Calculations on a cobalt dopant on a chromium site (CoCr) in Au5Cr (Cmmm) (1 in 4) with LDA yield a D(E) averaged from about 0.4 eV below to about 0.4 eV above EF of 0.532 states/eV per atom, a spin polarisation in the vicinity of the Fermi level of 30.79 %, a total spin moment per cell of 2.736 μB and a max. atomic spin moment ms of 3.647 μB.
Calculations on the (11-20) surface of Ru2Co (P-6m2) (6.6 Å film) with BLYP yield a net magnetization of 0.58 μ_B/atom.
Calculations on a MgCa2O3(11-20) slab (P-3m1) (8.1 Å film) with r²SCAN+D3(BJ) yield an electron affinity of 1.23 eV.
Calculations on a GaPd2La(10-10) slab (P63/mmc) (11.4 Å film) with LDA yield a D(E) averaged from about 0.2 eV below to about 0.2 eV above EF of 0.592 states/eV per atom.
Calculations on Li substituting for Pt in fluorite-type PtAl2 (Fm-3m) (1 in 16) with PET-MAD-S 1.6 (machine-learned potential) yield a substitutional energy of 3.84 eV.
Calculations on a neutral interstitial hydrogen atom (H_{i}) in In2RbCsO2 (Cm) (36-atom cell, from the pure elements) with PBEsol+D3 (remark: doubtful: it includes the strain energy of another functional's geometry) yield an E_form of 0.53 eV.
With PBEsol, we obtain for a Cu2Ag2Co3(11-20) slab (R3m) (5.2 Å film) a D(E) averaged from about 0.2 eV below to about 0.2 eV above EF of 0.822 states/eV per atom, a spin polarisation in the vicinity of the Fermi level of -53.25 % and a max. atomic spin moment ms of 1.853 μB.
Calculations on a (10-10) film of CdO (about 13 Å thick, with Te for the outermost O) with HSEsol yield a computed band gap of 0.00 eV.